First-principles data

At the GGA-PBEsol level, the (100) surface of NaAg4Cl5 (I4/mmm) (5.8 Å film) (remark: doubtful: the cells may differ in a second way, such as a distortion that only some of them made, so their differences needn't come from the stated change) shows a calculated smallest direct gap of 1.157 eV.
According to GGA-PBEsol, Nb at the Mn position in NaCl-type manganese mononitride (sublattice concentration 1/16) (remark: not the ground state) has a density of states within about 0.4 eV of the Fermi level of 0.618 states/eV per atom, a spin polarisation near the Fermi level of -19.54 %, a net spin moment of the cell of 39.74 μB and a largest spin moment on one atom of 2.469 μB.
According to GGA-PBEsol, Pb at the Ga position (site 1 of 3) in Sr<sub>2</sub>Ir<sub>3</sub>AuGa<sub>4</sub> (C222) (sublattice concentration 1/12) has a substitution energy of 1.47 eV.
At the PBEsol+SOC level, MnPt<sub>2</sub>Ni<sub>9</sub> (P-3m1) shows a density of states within about 0.4 eV of the Fermi level of 1.359 states/eV per atom, a largest spin moment on one atom of 3.373 μB and a largest orbital moment on one atom, in size of 0.090 μB.
At the r²SCAN+SOC level, a (010)-oriented surface of La<sub>2</sub>YRhPd<sub>2</sub>Sn<sub>3</sub> (Amm2) (19.6 Å thin film) shows a calculated band gap of 0.00 eV.
According to GGA-PBEsol, a (10-10)-oriented surface of Mg<sub>2</sub>MnNi<sub>3</sub> (P6<sub>3</sub>/mmc) (4.2 Å thin film) has a density of states within about 0.2 eV of the Fermi level of 0.808 states/eV per atom, a spin polarisation near the Fermi level of -26.63 % and a largest spin moment on one atom of 3.062 μB.
At the r²SCAN level, a (10-10)-oriented surface of V<sub>2</sub>W (P6<sub>3</sub>/mmc) (4.2 Å thin film) shows a mean distance to the nearest neighbour of 2.463 Å, a distance between the film's outermost nuclei of 2.812 Å and a shortest distance between two atoms of 2.315 Å.
At the PBEsol+D3 level, the (10-10) surface of BaTlSb (P63mc) (12.6 Å film) shows an electron affinity of 2.90 eV.
According to r²SCAN, a (100)-oriented surface of MnNi<sub>2</sub>Cu (I4/mmm) (7.2 Å thin film) has a net magnetic moment of 1.28 μB/atom.
According to r²SCAN+D3(BJ), Cl at the S position in LaSAt (R-3m) (sublattice concentration 1/8) has a net spin moment of the cell of 1 μB and a largest spin moment on one atom of 0.074 μB.
According to GGA-PBEsol, a (10-10)-oriented surface of Hf<sub>3</sub>RhCo<sub>2</sub>Al<sub>3</sub> (P-62m) (5.9 Å thin film) has a surface energy of 2.42 J/m2.
According to GGA-PBEsol, Sc<sub>5</sub>Pd<sub>4</sub>Au (P4/mmm) has a bulk modulus of 122 GPa.